According to PBEsol on HSE06 geometries, interstitial tantalum in silicon-I (charge 0, spin 1/2, about C3v symmetry, nucleus: Si with 4 Si at 2.32 to 2.35 Å, 4.84 Å from the atom with the most spin) (remark: sensitive to the k-mesh; the isotropic part lacks core polarization) has an isotropic hyperfine constant a(²⁹Si) of -38.9 MHz and an anisotropic part b of the silicon-29 hyperfine interaction (where A∥ = a + 2b) of -3.87 MHz.
According to HSE06, a germanium substitutional on silicon paired with a missing carbon atom in 4H-silicon carbide (4H polytype, charge -1, spin 1/2, on the hexagonal site of C and the hexagonal site of Si, about C1 symmetry, nucleus: Si with 3 C at 1.88 to 1.91 Å, with the most spin) (remark: the isotropic part lacks core polarization) has an isotropic hyperfine constant a(²⁹Si) of -441 MHz and an anisotropic part b of the silicon-29 hyperfine interaction (where A∥ = a + 2b) of -45.5 MHz.
According to DD-PBE0 on HSE06 geometries, a boron substitutional on silicon paired with a carbon substitutional on oxygen in α-quartz silica (P3221) (charge -1, spin 1, about C1 symmetry, nucleus: Si with 3 O at 1.63 to 1.64 Å and 1 C at 1.78 Å, 1.78 Å from the atom with the most spin) (remark: the isotropic part lacks core polarization) has an isotropic hyperfine constant a(²⁹Si) of 32.7 MHz and an anisotropic part b of the silicon-29 hyperfine interaction (where A∥ = a + 2b) of 2.84 MHz.
At the DD-PBE0 on HSE06 geometries level, an aluminum substitutional on silicon paired with interstitial hydrogen in beta-silicon nitride (P63/m) (charge -1, spin 1/2, about Cs symmetry, nucleus: Si with 4 N at 1.73 to 1.74 Å, 2.74 Å from the atom with the most spin) (remark: this charge is never the stable one; the isotropic part lacks core polarization) shows an isotropic hyperfine constant a(²⁹Si) of -2.14 MHz and an anisotropic part b of the silicon-29 hyperfine interaction (where A∥ = a + 2b) of -0.48 MHz.